Simulation summary

Q: What does GGA-PBE give for TiTaAl2 (P3m1) ((0001) plane strained biaxially by -1.2%)?
A: The volume is 16.9 Å3/atom.